Computed values

| formula | symmetry | system | method | result |
|---|---|---|---|---|
| YRh3Al2 | P6/mmm, hexagonal | with the lattice vectors of YCu3Al2 | r2SCAN | DOS near E_F (about ±0.2 eV) 0.596 states/eV per atom; directionally averaged bare plasma frequency 5.496 eV; unscreened plasma energy in the basal plane 3.977 eV; intraband plasma energy for polarisation parallel to the c axis 7.681 eV; directionally averaged resistivity–mean free path product 9.541 10⁻¹⁶ Ω m²; ab-plane ρ × λ 14.63 10⁻¹⁶ Ω m² |
| HfNi5 | Cmmm, orthorhombic | ε_biax = +3% in the (100) plane, all other strains zero | HISS | DOS near E_F (about ±0.2 eV) 0.351 states/eV per atom; strain energy 27.37 meV/atom; mean in-plane normal stress in the tension-positive convention 11.47 GPa |